{"compound": "TiHfN", "space_group": "#164", "method": "DFT (r2SCAN)", "ΔH_f [eV/atom]": -1.3}
{"compound": "Sm3Ru2Ge4", "space_group": "C2/m", "method": "DFT (r2SCAN)", "ΔH_f [eV/atom]": -0.8}
{"compound": "TiRhAl5", "space_group": "P4/mmm", "method": "DFT (r2SCAN)", "ΔH_f [eV/atom]": -0.6}
{"compound": "Mn2YO5", "space_group": "#55", "method": "r2SCAN+rVV10", "ΔH_f [eV/atom]": -2.8}
{"compound": "antiperovskite InY3C", "method": "DFT (r2SCAN)", "ΔH_f [eV/atom]": -0.7}
{"compound": "Pd11La28Ge", "space_group": "#8", "method": "DFT (r2SCAN)", "ΔH_f [eV/atom]": -0.5}
{"compound": "Al16Si8Se7S", "space_group": "I-4", "method": "r2SCANh", "ΔH_f [eV/atom]": -0.4}
{"compound": "copper", "space_group": "#225", "method": "r2SCAN+rVV10", "ΔH_f [eV/atom]": 0.0}
{"compound": "C14 Fe2Hf", "method": "DFT (r2SCAN)", "ΔH_f [eV/atom]": -0.2}
{"compound": "ZnCa2S3", "space_group": "#9", "method": "r2SCAN+rVV10", "ΔH_f [eV/atom]": -1.9}
{"compound": "MoP2O7", "space_group": "#205", "method": "r2SCAN+U", "ΔH_f [eV/atom]": -2.3}
{"compound": "Hf6N5H", "space_group": "#12", "system": "spin polarization neglected", "method": "DFT (r2SCAN)", "ΔH_f [eV/atom]": -1.6}